CdCN2 in R-3m, no. 166 by r2SCAN -> maximum phonon frequency 2221 cm-1, highest longitudinal-optic mode frequency at the Brillouin zone centre 2218 cm-1, average phonon frequency 521 cm-1, θ_D (from mean phonon frequency) 999 K, maximum phonon gap 655 cm-1, zero-point vibrational energy 96.9 meV/atom